rubidium plutonium chloride (Rb2PuCl5) in Pnma by r²SCAN+U → field gradient Vzz (Rb) -1.99 ×10²¹ V/m², field gradient's asymmetry (Rb) 0.99, quadrupole coupling size (Rb) 6.43 MHz, highest NQR line (Rb) 3.71 MHz